At the GGA-PBEsol level, In8PoS7Se4 in Cm (close pair) shows an interaction energy of the pair (negative for attraction) of 0.366 eV.
According to HSE, MnHg7S8 in P-4m2 (far pair) (remark: doubtful: it includes the strain energy of another functional's geometry) has an interaction energy of the pair (negative for attraction) of -0.014 eV.
At the HSE03 level, Pd7WAl16 in Fmmm (close pair) (remark: doubtful: it includes the strain energy of another functional's geometry) shows an interaction energy of the pair (negative for attraction) of -0.716 eV.
According to r²SCAN, BaNb6AgO9 in Cm (close pair) (remark: doubtful: the reference from which the result counts may be unsound) has an interaction energy of the pair (negative for attraction) of -0.726 eV.
According to CAM-B3LYP, Si35C33O2 in P1 (middle pair) (remark: doubtful: it includes the strain energy of another functional's geometry) has an interaction energy of the pair (negative for attraction) of -0.693 eV.
According to r²SCAN, Rb6Zr3S2F16 in P1 (middle pair) (remark: doubtful: it includes the strain energy of another functional's geometry) has an interaction energy of the pair (negative for attraction) of -2.824 eV.
At the HSE level, Ca2Mg25Sc18Ru9 in Cm (close pair) (remark: doubtful: it includes the strain energy of another functional's geometry) shows an interaction energy of the pair (negative for attraction) of 0.332 eV.
According to MS1, Ga2Al10SiAs5Sb6 in P3m1 (middle pair) (remark: doubtful: it includes the strain energy of another functional's geometry) has an interaction energy of the pair (negative for attraction) of 0.037 eV.